We ran GGA-PBEsol on the band of the scissor of SiH2 bonded to two Si (one mode per cell) at the reacting site after the step Si2H6(g) → Si2H5* + H* (at an adatom and the nearest rest atom (bare Si and bare Si)) on clean Si(111)-2×2 with adatoms (1.5 nm² cell) (remark: not checked against measurements; the product may have lower forms) and found that its integrated IR absorption intensity per cell, polarised along the surface normal is 0.0 km/mol.

We ran r2SCAN on r2SCAN+rVV10 geometries on a free-standing (100) film of 5 cation layers cut from body-centred tetragonal (P42/mnm) GaN (indexed on a 5.5 × 5.5 × 3.2 Å cell, bare) (remark: not checked against measurements) and found that its E_surf (mean of both faces) is 1.3 J m-2, its total energy minus that of bulk wurtzite (B4, P63mc) is 394.4 meV per cation, its energy of the crystal that it was cut from relative to the bulk wurtzite (P63mc) phase is 112.8 meV per cation and its absolute difference in E_vac between the top and bottom surfaces is 0.00 eV.